At the r2SCAN shifted to the HSE06 gap level, BaCu(SeO3)2 (C2/c) shows an onset of direct absorption at 1 per μm of 4.10 eV, a theoretical onset above band gap of 0.03 eV, an onset of direct absorption at 10 per μm of 4.11 eV, a direct absorption at 589 nm of 0.00 per μm and an efficiency of an ideal solar cell 0.5 μm thick by direct absorption of 0.0 %.
At the r²SCAN level, HfRhIrAl (I-4m2, #119) shows a mean Bader charge (Hf) of 1.78 e, a mean Bader charge (Rh) of -1.33 e, a mean Bader charge (Ir) of -2.25 e and a mean Bader charge (Al) of 1.79 e.